compound; space group; system; theory; remark; result
GeTiO4; Cmmm, #65; on the lattice of GeSiO4; HSE06; -; calculated smallest direct gap 3.220 eV
Ge5SSe4; R-3m, #166; -; PET-OMat-S (machine-learned potential); without LO-TO splitting; top optical phonon 222 cm-1
Fe5Co3Pt2; R-3m, #166; -; EAM (force field); -; volume 11.6 Å³/atom
Cd2SSe; P3m1, #156; P3m1 order with 50% unlike pairs; PBEsol; -; energy relative to the P3m1 order with 33% unlike pairs 0.290 meV/atom
CoNiAl2; P4/mmm, #123; +1.2% biaxial strain in the (100) plane; EAM (force field); without LO-TO splitting; top optical phonon 353 cm-1
Ga2AlPAs2; Imm2, #44; -1% biaxial strain in the (001) plane; PBE; doubtful; "mean electronic relative permittivity 11.36; long-wavelength refractive index (mean over directions) 3.371"
V2CoNiSi2; R3m; -; SCAN; -; net moment 0.17 μB/atom
hexagonal GST-225; -; -2% biaxial strain in the (0001) plane; rev-vdW-DF2; -; "energy relative to the unstrained cell 6.741 meV/atom; mean in-plane stress, positive in tension -1.679 GPa"
HfZr2TiO8; Pm, #6; -1.5% biaxial strain in the (001) plane; PBEsol; -; "lattice constant a 6.255 Å; lattice constant b 3.884 Å; lattice constant c 9.688 Å; density 3.788 g/cm³; mean distance to the nearest neighbour 1.925 Å; shortest distance from Ti to its first shell of neighbours 1.801 Å"
BFN (Ba2FeNbO6); P4/mmm, #123; -2% biaxial strain in the (110) plane; r²SCAN+rVV10; not the ground state; calculated band gap 0.00 eV
Na2CdSi; F-43m, #216; -; LDA; -; volume 19.1 Å³/atom
SnGeBi4Te8; -; two-dimensional crystal, +1% uniaxial strain along a shortest lattice vector; PBEsol; -; "energy relative to the unstrained cell 0.499 meV/atom; uniaxial stress, positive in tension 0.752 N/m"
Ba2ScNbO6; P4/mmm, #123; -3% biaxial strain in the (001) plane, other dimensions held; PET-OMat-S (machine-learned potential); -; "energy relative to the unstrained cell 32.07 meV/atom; mean in-plane stress, positive in tension -12.81 GPa"
zinc-blende VN; F-43m; -; PBEsol; -; "density of states within about 0.2 eV of the Fermi level 1.045 states/eV per atom; mean Fermi velocity 2.413 10⁵ m/s; energy relative to the rocksalt structure 205.4 meV/atom"
cubic perovskite calcium titanium oxide; -; at 6 GPa; PBE; without LO-TO splitting; top optical phonon 592 cm-1
Sc2Se2Te; R3m, #160; -1.5% biaxial strain in the (0001) plane, other dimensions held; PBE+D3(BJ); -; lowest optical phonon at the zone centre (negative if imaginary) 65.13 cm⁻¹